Calculated properties

With r²SCAN+U, we obtain for tetragonal Ca2NiCoO6 (I4/m, no. 87) an EFG Vzz (Ca) of -4.02 ×10²¹ V/m², an electric field gradient asymmetry η at the calcium nucleus of 0.00, a magnitude of CQ(Ca) of 3.96 MHz, a max. NQR freq. (Ca) of 0.850 MHz, an EFG Vzz (Ni) of 1.74 ×10²¹ V/m² and an electric field gradient asymmetry η at the nickel nucleus of 0.00.